Computed values

Formula & Symmetry & System & Method & Remark & Energy of substitution [eV] \\
\hline
orthorhombic ordered Cu$_{2}$Te$_{0.5}$Se$_{2.5}$ & #59 & S$_{\mathrm{Se}}$ center (next to 4 Cu), 1 in 20 & HSE06 & doubtful: it includes the strain energy of another functional's geometry & -0.04 \\
Y2Ir4NiGa3 & C222 & Al substituting for Ga (4-fold site), 1 in 9 & r2SCAN & - & -0.49 \\
tetragonal Y$_{5}$Pd$_{4}$In & #123 & Ca$_{\mathrm{Y}}$ center (14-fold site), 1 in 20 & PBEsol & doubtful & 0.23 \\
hexagonal Ti$_{2}$TlC & #194 & B$_{\mathrm{C}}$ center, 1 in 8 & r2SCAN & - & 1.26 \\
orthorhombic KCuS & #62 & Pb$_{\mathrm{Cu}}$ center, 1 in 8 & r²SCAN+rVV10 & doubtful: it includes the strain energy of another functional's geometry & 0.98 \\
Mg4Pd2Sn5 & P2/m & Ga substituting for Sn (site 2 of 3), 1 in 15 & MS2 & doubtful: it includes the strain energy of another functional's geometry & 0.15 \\
rhombohedral SrAg$_{6}$F$_{8}$ & #148 & O$_{\mathrm{F}}$ center (7-fold site), 1 in 24 & r²SCAN+D3(BJ)-ATM & doubtful: it includes the strain energy of another functional's geometry & 2.60 \\
hexagonal Sr$_{3}$RhN$_{3}$ & #176 & Ga$_{\mathrm{Rh}}$ center, 1 in 4 & PET-OMat-S (machine-learned potential) & - & -1.10 \\
hcp Al & - & Zn$_{\mathrm{Al}}$ center, 1 in 48 & r²SCAN+SOC & doubtful & 0.14 \\
rhombohedral In$_{4}$Te$_{2}$SeS & #160 & Bi$_{\mathrm{Te}}$ center (site 1 of 2), 1 in 8 & r²SCAN+rVV10 & - & 1.52 \\
trigonal TaSn$_{2}$SSe$_{5}$ & #156 & Ga$_{\mathrm{Sn}}$ center (next to 6 Se), 1 in 8 & r²SCAN+D3(BJ) & - & 0.14 \\
Nb5AlSn2 & C2/c & Ta substituting for Nb (15-fold site), 1 in 20 & r²SCAN+SOC & doubtful: it includes the strain energy of another functional's geometry & 0.22 \\
monoclinic Ti$_{5}$Mo$_{5}$Ge$_{3}$Si$_{3}$ & #8 & Mn$_{\mathrm{Ti}}$ center (next to 2 Ge, 2 Mo, 3 Si and 4 Ti), 1 in 10 & MACE-MPA-0 (machine-learned potential) & - & 1.42 \\
orthorhombic ScVO$_{4}$ & #63 & Nb$_{\mathrm{V}}$ center, 1 in 6 & PET-MAD-S 1.6+D3(BJ) (machine-learned potential) & - & -0.56 \\
1T-TiS$_{2}$ & - & Sn$_{\mathrm{Ti}}$ center, 1 in 9 & LDA & doubtful: it includes the strain energy of another functional's geometry & 3.99 \\
orthorhombic Y$_{5}$Co$_{2}$Pt & #69 & Fe$_{\mathrm{Co}}$ center, 1 in 8 & MACE-MPA-0 (machine-learned potential) & - & 0.55 \\
orthorhombic BaHfS$_{3}$ & #65 & I$_{\mathrm{S}}$ center (6-fold site), 1 in 18 & r²SCAN+D3(BJ) & - & 1.53 \\
K2NiF4-type Ba$_{2}$ZrO$_{4}$ & - & Sc$_{\mathrm{Ba}}$ center, 1 in 10 & r²SCAN+D3(BJ)-ATM & - & 1.86 \\
Rh3CuAl2 & P4/mmm & Sn substituting for Al, 1 in 8 & rev-vdW-DF2 & doubtful: it includes the strain energy of another functional's geometry & 1.39 \\
monoclinic CsNaCuP & #11 & Sn$_{\mathrm{P}}$ center, 1 in 8 & PBEsol & - & 1.69 \\
orthorhombic Pt$_{3}$Ni$_{3}$Ge$_{2}$Si$_{4}$ & #25 & As$_{\mathrm{Si}}$ center (site 3 of 4), 1 in 16 & BEEF-vdW & doubtful: it includes the strain energy of another functional's geometry & 0.88 \\
monoclinic In$_{3}$Al$_{3}$P$_{5}$Sb & #6 & Pb$_{\mathrm{In}}$ center (next to 4 P), 1 in 6 & HSE06 & doubtful: it includes the strain energy of another functional's geometry & 1.75 \\
CsCaInBr6 & P312 & Rb substituting for Cs, 1 in 6 & PET-OMat-S (machine-learned potential) & - & 0.19 \\
trigonal Ga$_{4}$Al$_{4}$Te$_{3}$Se$_{5}$ & #156 & Sb$_{\mathrm{Te}}$ center (site 1 of 3), 1 in 9 & r²SCAN+rVV10 & doubtful: it includes the strain energy of another functional's geometry & 1.43 \\